Computed values

1. gaseous CoCl(OH), name: chloro(hydroxo)cobalt: binary-encounter-Bethe (BEB) theory on Hartree-Fock orbitals with an ωB97M-V threshold (remark: not checked against measurements; Hartree-Fock's electronic state may differ from DFT's) total ionisation cross section σ_ion for 12 eV electrons 0.279 Å², total ionisation cross section σ_ion for 15 eV electrons 1.19 Å², total ionisation cross section σ_ion for 20 eV electrons 2.87 Å², total ionisation cross section σ_ion for 30 eV electrons 5.22 Å², total ionisation cross section σ_ion for 50 eV electrons 7.33 Å², total ionisation cross section σ_ion for 70 eV electrons 7.93 Å²
2. diamond cubic Si [Fd-3m], Zn on Si's site next to interstitial Cu, charge -1, atom: Zn with 4 Si at 2.27 to 2.44 Å and 1 Cu at 2.30 Å, part of the defect: PBEsol ΔSCF on r²SCAN geometries (remark: such values missed their lab check, which had only other elements; one k-point can split like atoms by about 0.3 eV) Zn 2p XPS chemical shift vs. Zn on the Si site (q = -2) 0.65 eV
3. [Zn(C4H4O4)(H2O)5](aq), octahedral, singlet, ligand bound by 1 carboxyl O; ligand, in any protonation state: succinate: B3LYP-D4/C-PCM with 12 explicit outer waters mean Zn–O_carboxyl distance 2.130 angstrom, average Zn–O distance to the coordinated water molecules 2.140 angstrom, count of donated hydrogen bonds to outer-sphere water 7, number of H-bonds accepted by the solute from the outer waters 7
4. zinc blende GaN with Lu on 8.33% of the cation sites, stress-free, one quasi-random Ga44Lu4N48 cell: DFT-LDA (remark: not checked against measurements) energy relative to the wurtzite phase 19.3 meV per formula unit
5. wurtzite ZnO, complex of a H interstitial defect and a H interstitial defect, charge 0, C3v symmetry, atom: one of the defect's two H, with 1 H as neighbours: r2SCAN meta-GGA highest local vibrational mode (LVM) frequency with only this atom allowed to move 3052 1/cm, Einstein wavenumber along the intermediate principal axis (all other atoms fixed) 858 1/cm, ν̃_E (softest axis, all other atoms fixed) 845 1/cm
6. β-Si3N4(10-10) with 4.5 NH2 and 4.5 NH per nm², reaction N-H* + HfCl4 → N-HfCl3* + HCl (first ligand exchange), 1.32 nm² cell: r²SCAN+rVV10 bond distance of the new Hf-N bond in the product state 2.02 angstrom
7. B- and P-doped silica glass with B:P:Si = 3:2:14 (simulated as Si28B6P4O75), reaction P=O + H2O → P(OH)-OH of one molecule with one P=O bond, at one 1.46 Å bond picked for a low transition state, with the attacked P bonded to 4 O, and the double bond's O to 1 P: r²SCAN+rVV10 (remark: the glass is a bond-switching model; other bonds change too) zero-point energy correction to the reaction energy (relative to the free gas and the empty glass) 0.15 eV
8. the reaction MoO2(C2H5)Br* → MoO2(C2H4)Br* + H* on Mo(110): r²SCAN+rVV10//rev-vdW-DF2 (remark: the same calculation in rev-vdW-DF2 missed its lab check) reaction barrier measured from the adsorbed reactant 0.61 eV
9. tetragonal (P42/nmc) ZrO2 with Ce on 25% of the cation sites, stress-free, one quasi-random Zr24Ce8O64 cell: r²SCAN+rVV10 (remark: this method missed its lab check; the polar phase is strongly distorted) energy above the polar orthorhombic phase (Pca2_1) -17.1 meV per formula unit
10. Si(001)-(2×1):H surface, apart from the reacting sites, reaction SiH2Cl2(g) → SiHCl2* + H* (dissociative adsorption) at the two atoms of one dimer (bare Ge and bare Ge), 2.36 nm² cell: rev-vdW-DF2//r²SCAN+rVV10 (remark: not checked against measurements) E_ads before reaction (negative = bound) -0.40 eV, energy change on going from the separated reactants to the product -1.60 eV
11. gas-phase dissociation TiCp(OH)3 → Ti(OH)3 + Cp: ωB97M-V//ωB97X-D3(BJ) (remark: not checked against measurements) 0 K bond dissociation energy 2.78 eV
12. free-standing (101) slab of polar orthorhombic (Pca21) HfO2 with 8 cation layers, polar axis c, with 1 NH3 taken up on each face per 36 Å² cell: r²SCAN+rVV10 (remark: not checked against measurements; it may have no barrier to the lower form; only metastable) avg. bond length (cation layer no. 1 from the +P surface) 2.090 angstrom, avg. bond length (cation layer no. 2 from the +P surface) 2.114 angstrom, avg. bond length (cation layer no. 3 from the +P surface) 2.125 angstrom, avg. bond length (cation layer no. 4 from the +P surface) 2.119 angstrom, avg. bond length (cation layer no. 5 from the +P surface) 2.117 angstrom, avg. bond length (cation layer no. 6 from the +P surface) 2.122 angstrom
13. reaction Rh(CH2CHCH2)3(g) + 51/4 O2(g) → Rh(s) + 9 CO2(g) + 15/2 H2O(g): ωB97M-V with measured sublimation enthalpies (remark: this method missed its lab check) enthalpy of reaction at 298 K -57.28 eV
14. free-standing (100) slab of tetragonal (P42/nmc) Hf0.5Zr0.5O2 with 8 cation layers, indexed on a 3.6 × 3.6 × 5.2 Å cell, Hf and Zr in alternate planes, at +1.5% biaxial strain, bare: r²SCAN+rVV10 (remark: this method missed its lab check; the film left that phase as it relaxed, and what it became depends on the search) Δd_1,2/d_bulk (cation layers counted from the surface, average of both surfaces) -37.0 %, Δd_2,3/d_bulk (cation layers counted from the surface, average of both surfaces) 40.5 %, Δd_3,4/d_bulk (cation layers counted from the surface, average of both surfaces) -28.5 %, Δd_4,5/d_bulk (cation layers counted from the surface, average of both surfaces) 34.7 %
15. gas-phase reaction Mo(CO)5 → Mo(CO)4 + CO: a collision-limit estimate on ωB97M-V//PBE0-D3(BJ) (remark: not checked against measurements) log10(k∞,max/s⁻¹) at 200 °C 2.0, log10(k∞,max/s⁻¹) at 300 °C 4.8, log10(k∞,max/s⁻¹) at 400 °C 6.8
16. antiparallel bilayer of PtS2 on GaS sliding from AbbA BaC to AbbA CbA stacking, sites lettered from the bottom, anions in capitals, strained to a common lattice: DFT-LDA (remark: not checked against measurements) lattice constant a 3.525 angstrom, change in the electrostatic potential step (top vacuum minus bottom vacuum) -157.4 mV, 2D ferroelectric polarization (half the magnitude of the out-of-plane dipole change per area on switching) 0.697 pC/m, sliding barrier (out of AbbA CbA stacking) 24.65 meV per unit cell, sliding barrier per area (out of AbbA CbA stacking) 2.291 meV/Å², sliding barrier (out of AbbA BaC stacking) 13.41 meV per unit cell
17. Mo at the Σ9 symmetric tilt grain boundary with [1-10] tilt axis and (221) habit plane in fcc Cu, one solute atom per 0.77 nm²: DFT (PBEsol) (remark: only its sign in r2SCAN was checked against measurements) ΔW_sep per solute atom (Rice-Wang), solute at the most stable site of either fracture surface, negative for embrittlement 0.02 eV
18. amorphous In-Ga-Zn-O (In:Ga:Zn = 2:1:1), O atom (bonded to 2 In and 2 Zn at 1.96 to 2.22 Å), defect-free, quenched sample 1: r²SCAN with semicore states (remark: such values missed their lab check; a learned potential made the glass) ¹⁷O QCC (C_Q) -3.06 MHz
19. IrFCl⁻ formation by gas-phase elimination of atomic Cl from IrFCl2⁻: ωB97M-V//ωB97X-D3(BJ) (remark: not checked against measurements) 0 K dissociation energy 3.05 eV
20. bare W(110) vs. amorphous Si3N4, NH2 and NH densities 4.3 and 4.3 nm⁻², initial uptake of bis(cyclopentadienyl)dihydridomolybdenum after the inhibitor acetylacetone (enol) (100 Pa; a full layer wherever it stays), precursor at 10 Pa: transition-state theory on rev-vdW-DF2//r²SCAN+rVV10 (no better than guessing on published processes) (remark: this method missed its lab check on sticking probabilities; first steps on ideal surfaces, not a film's selectivity; one patch of a glass that a learned potential made; the slab has a lower form; this approach missed its lab check on selectivity; uptake on W(110) may be too high) orders of magnitude by which uptake on W(110) is faster than on Si3N4 at 150 °C -9.1, orders of magnitude by which uptake on W(110) is faster than on Si3N4 at 250 °C -7.3, orders of magnitude by which uptake on W(110) is faster than on Si3N4 at 350 °C -6.0
21. the aqueous equilibrium [Sb(OH)4]⁻ + C2H2O4 ⇌ [Sb(C2O4)(OH)2]⁻ + 2 H2O, ligand, in any protonation state: oxalate: ωB97M-V/SMD//B3LYP-D4 with no outer waters (remark: not checked against measurements, and ωB97M-V/SMD's mean absolute error on binding constants is 8.1 log units) log K at 25 °C 19.6, standard Gibbs free energy of reaction at 25 °C -111.8 kJ/mol
22. amorphous In-Ga-Zn-O (In:Ga:Zn = 3:1:2), Zn atom (bonded to 4 O at 1.92 to 2.00 Å), defect-free, quenched sample 5: LAK on r²SCAN geometries (remark: such values missed their lab check; a learned potential made the glass) QCC C_Q for Zn-67 24.8 MHz
23. the reaction C2H5* → C2H4* + H* on Al-terminated θ-CuAl2(001) precovered with 10.9 O per nm², 1.46 nm² cell: optB88-vdW//rev-vdW-DF2 (remark: the same calculation in rev-vdW-DF2 missed its lab check on clean surfaces' barriers; the layer has a lower arrangement that the search missed; the surface itself rearranges; may include a further rebuilding of the surface) difference in gas-referenced transition-state energy between the covered and clean surfaces (covered − clean) -0.39 eV
24. calcium and titanium co-doped GaN, hexagonal BN-like polymorph with planarity enforced, 12.5% and 12.5% of cation sites respectively, stress-free, one quasi-random Ga36Ca6Ti6N48 cell: r²SCAN+rVV10 effective CN of N 3.7, mean bond distance of N to its bonded neighbours 1.990 angstrom